{"compound": "GeSi₄C", "space_group": "Cm", "system": "(010)-oriented surface, 7.2 Å film", "method": "PET-MAD-S 1.6 (machine-learned potential)", "surface energy σ [J/m^2]": 1.40}
{"compound": "InGaAl₂O₆", "space_group": "Cm", "method": "PBE", "bulk modulus B0 [GPa]": 152}
{"compound": "TaWS₃Te", "space_group": "P3m1", "system": "neutral tungsten vacancy defect, 24-atom cell", "method": "LDA", "remark": "doubtful", "electronic density of states near the Fermi level (within about 0.4 eV) [states/eV per atom]": 0.556}
{"compound": "WMoSi₄", "space_group": "Cmmm", "system": "neutral tungsten vacancy defect, 48-atom cell", "method": "r2SCAN", "electronic density of states near the Fermi level (within about 0.4 eV) [states/eV per atom]": 0.081}
{"compound": "Hf₂CoNi₃Si₄", "space_group": "Cm", "method": "PBE", "calculated electronic band gap [eV]": 0.00}
{"compound": "SrCa₃O₄", "space_group": "R3̄m", "system": "(112̄0)-oriented surface, 8.6 Å film", "method": "rigid-ion Morse (force field)", "surface energy σ [J/m^2]": 1.32}
{"compound": "WTaO4", "space_group": "P-421m", "system": "(100) surface, 5.0 Å film", "method": "PBE", "average nearest-neighbor distance [angstrom]": 1.914, "slab thickness between the outermost nuclei [angstrom]": 4.378, "min. internuclear distance [angstrom]": 1.851}
{"compound": "body-centered tetragonal indium", "system": "aluminum on a lattice site, 1 in 27", "method": "LDA", "energy of substitution [eV]": 0.42}
{"compound": "Ni2AuSn", "space_group": "Fm-3m", "system": "neutral Ni-on-Sn antisite, 32-atom cell, from the pure elements", "method": "PBEsol", "formation energy [eV]": 1.47}
{"compound": "CoPdNiSi6", "space_group": "Imm2", "method": "PBEsol", "formation energy [eV atom⁻¹]": -0.46}
{"compound": "CuInO₂ (copper indium oxide)", "space_group": "P6₃/mmc", "method": "PBEsol", "calculated largest gap near EF [eV]": 0.535, "calculated HOMO-LUMO energy gap ΔEHL [eV]": 0.535}
{"compound": "TiPBr", "space_group": "P3m1", "method": "r²SCAN+D3(BJ)", "remark": "doubtful", "electron effective mass [m0]": 1.12}
{"compound": "W₂Mo", "system": "(001) slab, about 14 Å thick, with Nb for the outermost W", "method": "LDA", "electronic density of states near the Fermi level (within about 0.2 eV) [states/eV per atom]": 0.937}
{"compound": "GeSi₃", "space_group": "R3m", "system": "(112̄0)-oriented surface, 11.6 Å film, hydrogen-capped", "method": "PBE", "ionization energy [eV]": 4.60}
{"compound": "monoclinic hafnium oxide", "system": "(001)-oriented surface, 10.6 Å film", "method": "HSE06@PBE", "ionization energy [eV]": 8.43}
{"compound": "BaCo₂As₂", "space_group": "I4/mmm", "system": "(101)-oriented surface, 3.7 Å film", "method": "CHGNet 0.3.0 (machine-learned potential)", "surface energy σ [J/m^2]": 0.72}